Calculated properties

| Compound | Space group | Case | Method | Remark | Result |
|---|---|---|---|---|---|
| reduced-density amorphous InGaZnO₄ (ρ = 5.53 g cm⁻³) | - | Zn atom (bonded to 4 O; 3.21 Å from the defect) at an O vacancy holding two H (charge +2; as one H on metal and a hydroxyl; the missing O was bonded to 1 In, 1 Ga and 1 Zn; nearest metals Zn at 1.9 Å, In at 2.1 Å, Ga at 2.7 Å, Zn at 3.4 Å and Zn at 3.4 Å) | DFT (r2SCAN) | such values missed their lab check; a learned potential made the glass | nuclear quadrupole coupling constant C_Q of ⁶⁷Zn 6.9 MHz; asymmetry ηQ of the quadrupole coupling tensor 0.69 |
| α-quartz SiO2(0001) with 9.7 geminal silanols per nm², then modified (added HCl: 4.2 per nm²) | - | recoil ejection of H3O from the surface, kick along the outward normal to the group H3O as a whole, which has no covalent bonds to the surface and whose O is outermost, 1.44 nm² cell at 0 K, one trajectory after a recoil of 7.099 eV | r²SCAN molecular dynamics | - | force pulling the H₃O fragment back toward the surface at 6.37 fs 0.93 eV/Å; force pulling the H₃O fragment back toward the surface at 12.84 fs 1.37 eV/Å; force pulling the H₃O fragment back toward the surface at 19.56 fs 1.34 eV/Å; force pulling the H₃O fragment back toward the surface at 25.76 fs 1.13 eV/Å; force pulling the H₃O fragment back toward the surface at 33.71 fs 0.90 eV/Å; force pulling the H₃O fragment back toward the surface at 40.41 fs 0.76 eV/Å |
| regular Si-O bond near the interface of SiO2 on the polar faces of GaN | - | 1.3 Å into the amorphous SiO2 from interface 1, the Ga face, (0001), of GaN against SiO2, total charge 0, reaction: Si-O + H2O → Si-OH + H-O | RPBE | one path at one site in one model; an end point may not be fully relaxed; more than one step, with one saddle converged; not checked against measurements | TS energy referenced to the separated reactants, neutral site and gas-phase H₂O 1.48 eV |
| bare Ru(0001) surface | - | reaction HfCp(NMe2)3 → Hf(C5H5)(NMe2)2* + NMe2* (HfCp(NMe2)3 = (cyclopentadienyl)tris(dimethylamido)hafnium) at a full inhibitor layer of 2,2,6,6-tetramethyl-3,5-heptanedione (enol) (bound by Hthd → C11H19O2* + ½ H2; 1.9 per nm²), surface cell area 1.57 nm² | optB88-vdW//r²SCAN+rVV10 | not checked against measurements; from a constrained structure, not a true saddle; the inhibitors move aside, over an unknown barrier | transition-state energy relative to the separated reactants 3.42 eV; activation barrier from the adsorbed state 4.30 eV; ΔETS, inhibited minus uninhibited surface, each at its best site 5.13 eV |
| CH₃CC* dissociation to CH₂CC* + H* at the (321) surface of molybdenum | - | - | harmonic transition-state theory on optB88-vdW//rev-vdW-DF2 | the same calculation in rev-vdW-DF2 missed its lab check on barriers | lg(k_fwd/s⁻¹) at 200 °C 8.6; lg(k_fwd/s⁻¹) at 300 °C 9.3; lg(k_fwd/s⁻¹) at 400 °C 9.9; log10(k_rev/s⁻¹) at 300 °C, per site at unit coverages 6.2 |
| a-Ga-Zn-O (cation ratio Ga:Zn = 5:1) | - | Ga atom (bonded to 5 O at 1.87 to 2.00 Å), melt-quench model no. 1, without defects | r²SCAN with semicore states | such values missed their lab check; a learned potential made the glass | ⁷¹Ga QCC (C_Q) 11.8 MHz |
| copper | Fm3̄m | substitutional Li on the Cu site at the maximum of the generalized stacking fault energy (GSFE) curve for 1/2[11̄0] slip on the (110) plane | PBEsol on r²SCAN geometries | not checked against measurements | ΔE_seg (site adjacent to the fault plane, nearest position, negative = segregation favored) -0.167 eV |
| silicon | - | copper on a lattice site (Cu_Si), charge 0, spin 1/2, about Cs symmetry, nucleus: Si with 3 Si at 2.34 to 2.37 Å and 1 Cu at 2.37 Å, with the most spin, mean of 2 alike | hybrid DFT (HSE06) | not the lowest state that a search found; not HSE06's ground state; may be spin-contaminated; sensitive to the k-mesh; rough, as it's sensitive to the k-mesh; the isotropic part lacks core polarization | ²⁹Si A-tensor principal component of least magnitude -87.1 MHz; ²⁹Si A-tensor principal component of second-largest magnitude -87.8 MHz; ²⁹Si A-tensor eigenvalue of greatest magnitude -170 MHz |
| tetragonal (P42/nmc) ZrO2 with La on 6.25% of the cation sites, Ge on 3.12% of the cation sites and compensating vacancies on 1.56% of the O sites | - | stress-free, one quasi-random Zr29La2GeO63 cell | DFT (r2SCAN) | not checked against measurements | pseudocubic short-axis length 5.131 Å; intermediate-length cell edge in the pseudocubic setting 5.139 Å; largest of the three pseudocubic cell lengths 5.228 Å |
| unsupported (112) nanosheet comprising 8 cationic layers of t-HfO₂ (P42/nmc) | - | Miller indices referred to a 3.6 × 3.6 × 5.2 Å cell, 2 H₂O adsorbed per 36 Å² surface cell on each side | r²SCAN on r²SCAN+rVV10 geometries | not checked against measurements | energy of the uncleaved crystal above the bulk monoclinic phase (space group P21/c) 147.5 meV per cation |
| monoclinic zirconium dioxide | - | fluorine replacing oxygen (F_O), +1 charged defect at the triply coordinated oxygen position | hybrid DFT (HSE06) | - | on-site IFC of F (softest axis) 2.9 eV/Å²; F self-force constant in the principal direction of intermediate stiffness 8.0 eV/Å²; F self-force constant along the stiffest principal axis 15.1 eV/Å² |
| CH₃N(CH₃)CHCHN(CH₃)CH₃ adsorbed on the Co(0001) surface | - | - | r²SCAN+rVV10//rev-vdW-DF2 | the same calculation in rev-vdW-DF2 missed its lab check | E_ads (negative if bound) -2.21 eV; formation energy (gas-phase references: CH₄, NH₃, H₂) 5.48 eV |
| the gas-phase reaction SnF3(OH) → SnF2(OH) + F | - | - | a collision-limit estimate on ωB97M-V//PBE0-D3(BJ) | not checked against measurements | upper-bound log10 k(p→∞) at 200 °C, with k in s⁻¹ -32.3; upper-bound log10 k(p→∞) at 300 °C, with k in s⁻¹ -23.6; upper-bound log10 k(p→∞) at 400 °C, with k in s⁻¹ -17.5 |
| (0001)-oriented α-Al₂O₃ with a hydroxylated surface containing 15.3 bridged OH groups/nm² | - | 1.37 nm² supercell | r²SCAN+rVV10 | - | highest occupied state of the slab relative to the vacuum level -5.57 eV; absolute conduction band edge energy of the slab (vacuum scale) -0.57 eV |
| Cr_W+V_S defect complex in free-standing 2H-WS₂ single layer | - | - | r²SCAN+rVV10 | not checked against measurements | formation energy when neutral (from bcc Cr, bcc W and α-S) 3.82 eV |
| H/Si(001)-(2×1), H-covered everywhere but the reaction site | - | reaction Si2H6(g) → Si2H5* + H* (dissociative adsorption; Si2H5 goes to the Ge atom and H to the Si atom) at the two atoms of one dimer (bare Si and bare Ge), 2.36 nm² supercell | RPBE//r²SCAN+rVV10 | not checked against measurements | pre-reaction adsorption energy, negative when bound 0.13 eV; reaction energy relative to the separated reactants -1.34 eV |
| electron-induced loss of a singly charged bromine cation from gas-phase CFClBr₂ leaving neutral CFClBr and 2 free electrons | - | - | B2GP-PLYP-D3(BJ)//ωB97X-D3(BJ) | this method's mean absolute error is over its lab check's limit | 0 K thermochemical threshold energy 14.12 eV |
| a-In-Zn-O (cation ratio In:Zn = 1:5) | - | O atom (bonded to 1 In and 3 Zn; 3.43 Å from the defect) at interstitial H (charge +1; as a hydroxyl; nearest metals Zn at 2.5 Å, Zn at 2.5 Å, Zn at 2.5 Å, Zn at 2.6 Å and Zn at 2.7 Å) | HSE06 on r²SCAN geometries | such values missed their lab check; a learned potential made the glass; the sign means little, as η is near 1 | ¹⁷O quadrupole coupling constant (C_Q) 0.96 MHz |
| BAs | F-43m | coherent twin boundary on (111), a rotation twin, under 3% tensile strain along the plane's normal, counting the work against that constant stress | HSE06 on r²SCAN geometries | not checked against measurements | planar fault energy -1.8 mJ/m² |